Calculated properties

formula & space group & lab value & method & result \\
\hline
CaLaGeSn & No. 38 & - & r²SCAN & polycrystalline shear wave velocity 2.517 km/s; Debye temperature from elastic constants 271.7 K \\
Al$_{2}$YScO$_{6}$ & No. 164 & - & GGA-PBEsol & density ρ 4.286 g/cc; mean nearest-neighbour (NN) spacing 1.921 Å; lattice constant a 3.330 Å; lattice parameter c 11.45 Å; average of the 6 shortest interatomic distances from the Y site 2.216 Å \\
t-Se & - & bulk modulus = 9.1 GPa (hexagonal, 298 K) & rev-vdW-DF2 & compression modulus 27 GPa \\
CuLiRbSe$_{2}$ & No. 119 & - & PBEsol+DMFT & calculated band gap 0.00 eV \\